As measured, ZnP2 (phase not stated) has a formation enthalpy of -101.7 kJ/mol (298 K, relative to white phosphorus). With DFT (r2SCAN), we obtain for ZnP2 in Pna21 a heat of formation of -0.33 eV atom⁻¹.